Calculated properties

We ran DFT (PBE) on Fe6CoPt [P4/mmm] (-2.4% uniaxial strain along [110]) and found that its mean transverse strain is 0.901 %.

We ran PET-OMat-S (machine-learned potential) on CaZnF2I2 [#166] and found that its volume is 35.1 Å³ per atom.